Computed values

Within r2SCAN, the (310) surface plane of monoclinic scandium tin oxide (Sc<sub>2</sub>SnO<sub>5</sub>) in No. 15 (remark: about 0.5 eV less on a face of like energy) is found to have an electron affinity χ from a semilocal functional of 2.72 eV and a semilocal IP of 6.78 eV. The (201) surface plane of orthorhombic nickel oxide (Ni<sub>3</sub>O<sub>4</sub>) in No. 65 was studied in r2SCAN+U+rVV10, where its electron affinity χ from a semilocal functional equals 5.30 eV and its semilocal IP equals 6.45 eV. The (10-2) surface plane of monoclinic SrBe(PO<sub>4</sub>)F in No. 14 was studied in r2SCAN+rVV10, where its electron affinity χ from a semilocal functional equals 0.45 eV and its semilocal IP equals 7.23 eV. The (1-11) surface plane of triclinic sodium tungsten oxide (Na<sub>4</sub>WO<sub>5</sub>) in No. 2 was studied in r2SCAN+rVV10 (remark: about 1.0 eV less on a face of like energy), where its electron affinity χ from a semilocal functional equals 1.11 eV and its semilocal IP equals 5.04 eV. The (0001) surface plane of rhombohedral MgSb<sub>2</sub>Te<sub>4</sub> in No. 166 was studied in r2SCAN+rVV10, where its electron affinity χ from a semilocal functional equals 4.02 eV and its semilocal IP equals 4.64 eV. The (001) surface plane of monoclinic KSmGeSe<sub>4</sub> in No. 4 was studied in r2SCAN+rVV10 (remark: 4f levels left out), where its electron affinity χ from a semilocal functional equals 2.13 eV and its semilocal IP equals 4.16 eV. Within r2SCAN, the (10-14) surface plane of ilmenite MgTiO<sub>3</sub> (remark: about 1.6 eV less on a face of like energy) is found to have an electron affinity χ from a semilocal functional of 3.56 eV and a semilocal IP of 7.67 eV. Within r2SCAN+rVV10, the (0001) surface plane of rhombohedral Hg<sub>3</sub>VO<sub>2</sub>F<sub>6</sub> in No. 166 is found to have an electron affinity χ from a semilocal functional of 5.92 eV and a semilocal IP of 6.40 eV. Within r2SCAN+rVV10, the (111) surface plane of monoclinic scandium titanium oxide (Sc<sub>2</sub>Ti<sub>2</sub>O<sub>7</sub>) in No. 12 (remark: about 0.9 eV more on a face of like energy) is found to have an electron affinity χ from a semilocal functional of 2.90 eV and a semilocal IP of 7.09 eV. The (001) surface plane of stannite Cu<sub>2</sub>CdSiTe<sub>4</sub> in No. 121 was studied in r2SCAN+rVV10, where its electron affinity χ from a semilocal functional equals 3.74 eV and its semilocal IP equals 4.61 eV. Within r2SCAN+rVV10, the (001) surface plane of tetragonal rubidium nickel oxide (Rb<sub>2</sub>NiO<sub>2</sub>) in No. 139 (remark: about 1.0 eV more on a face of like energy) is found to have an electron affinity χ from a semilocal functional of 1.26 eV and a semilocal IP of 3.27 eV. Within r2SCAN+rVV10, the (100) surface plane of orthorhombic Mg<sub>3</sub>TiO<sub>2</sub>(BO<sub>3</sub>)<sub>2</sub> in No. 26 (remark: a learned potential puts a cut that couldn't be used 0.20 J/m² lower) is found to have an electron affinity χ from a semilocal functional of 3.04 eV and a semilocal IP of 5.84 eV.